First-principles data

| Formula | Symmetry | Theory | r2SCAN frequency of the lowest optical mode at Γ (negative values denote imaginary frequencies) [cm-1] | Frequency of the top phonon branch at Γ at the r2SCAN level, ignoring LO-TO splitting [cm-1] | Lowest r2SCAN vibrational frequency among modes that double the unit cell (negative for an imaginary mode) [cm-1] | r2SCAN most negative phonon frequency (0 if no imaginary modes) [cm-1] | Maximum phonon frequency (r2SCAN) [cm-1] |
|---|---|---|---|---|---|---|---|
| KCN | C2/m | r2SCAN, harmonic | -86 | 2195 | -107 | -107 | 2276 |